Computed values

formula & case & functional & remark & result \\
\hline
interstitial H near the interface of amorphous Al2O3 on monolayer MoS2 & 0.1 Å into the monolayer MoS2 from interface 2, bonded to 1 O at charge +1, bonded to 1 Al at charge -1 & TASK & one site in one model; one charge is only metastable; includes a wider rearrangement of the stack; its depth differs with its charge; the same calculation in HSE06 missed its lab check & (+1/-1) charge transition level above the VBM of monolayer MoS₂ 3.43 eV \\
H_i near the a-SiO₂/1L-MoS₂ interface & 7.7 Å from interface 2 in a-SiO₂, bonded to 1 O for q = +1 and to 1 Si for q = -1 & r2SCAN+rVV10 & one site in one model; a metastable level in HSE06; the same calculation in HSE06 missed its lab check & (0/-1) charge transition level above the VBM of monolayer MoS₂ 1.08 eV \\
S on O's site near the interface of amorphous HfO2 on monolayer MoS2 & 0.9 Å into the amorphous HfO2 from interface 2, at a site bonded to 3 Hf & r2SCAN+rVV10 & one site in one model; one charge is only metastable; a nearby site is lower; a lower state of another sort isn't counted; includes a wider rearrangement of the stack; not converged with the cell's size; the same calculation in HSE06 missed its lab check & (+3/+2) charge transition level above the VBM of monolayer MoS₂ -0.28 eV \\